First-principles data

HISS run on Ga vacancy with added H near the interface of amorphous SiO2 on amorphous InGaZnO4 (model 2), 2.4 Å into the amorphous InGaZnO4 from interface 1 (remark: one site in one model; the defect moves or rebonds away from this site; includes a wider rearrangement of the stack; the same calculation in HSE06 missed its lab check) finished: ε(+2/0) − E_VBM, a-InGaZnO4 = 2.05 eV, ε(0/-2) − E_VBM, a-InGaZnO4 = 2.34 eV
TASK run on defect complex of an oxygen vacancy and an added sulfur atom near the a-Al2O3/a-InGaZnO4 heterointerface, 0.4 Å into the amorphous Al2O3 from interface 2 (remark: one site in one model; one charge is only metastable; the glass itself may hold the carrier; a nearby site is lower; a lower state of another sort isn't counted; includes a wider rearrangement of the stack; the same calculation in HSE06 missed its lab check) finished: ε(+2/+1) − E_VBM, a-InGaZnO4 = 2.96 eV
TASK run on H interstitial near the amorphous HfO2/amorphous InGaZnO4 interface, 1.7 Å into the amorphous HfO2 from interface 1, bonded to 1 O at charge +1, bonded to 1 O at charge -1 (remark: one site in one model; one charge is only metastable; the H stays a proton, with its electrons on the stack's own atoms; the same calculation in HSE06 missed its lab check) finished: ε(+1/-1) − E_VBM, a-InGaZnO4 = 2.78 eV